Calculated properties

Within r2SCAN, interstitial hydrogen in amorphous indium gallium zinc oxide (In:Ga:Zn = 2:3:1) (charge: -1, H–In bonds: 1.96 Å and 2.02 Å, nearest O to H: 2.55 Å) (remark: a learned potential made the glass; this method's wavenumbers just missed their lab check) is found to have a maximum harmonic vibrational wavenumber of H of 1286 cm^-1 and a Bader charge on H of -0.49 e.

Within r2SCAN, interstitial hydrogen in amorphous gallium zinc oxide (Ga:Zn = 1:5) (q = -1, μ₃-H with r(Zn–H) = 1.62, 1.75, 2.23 Å and shortest r(O···H) = 2.64 Å) (remark: a learned potential made the glass; this method's wavenumbers just missed their lab check) is found to have a maximum harmonic vibrational wavenumber of H of 1616 cm^-1 and a Bader charge on H of -0.43 e.